{"compound": "zirconia(1 0 0)", "space_group": "#137", "system": "5.4 Å thick film", "observed": "ZrO2 (tetragonal, P42/nmc): mean surface energy 0.9 J/m² (powder, nanostructure, surface enthalpy, nanocrystalline, area from XRD crystallite size, oxide melt solution calorimetry)", "method": "BLYP", "remark": "doubtful: it includes the strain energy of another functional's geometry", "surface energy [J/m²]": 1.41}